Q: What does DFT (r2SCAN) give for a (112̄0)-oriented Rb₄SeTe surface (space group R3̄m) (11.6 Å film)?
A: The surface energy is 0.21 J m⁻².